1. substitutional Y on the Mo site next to Te vacancy in freestanding 2H-MoTe2 monolayer: hybrid DFT (HSE06) (remark: not checked against measurements) Eb (energy released on pairing) for neutral defects 0.94 eV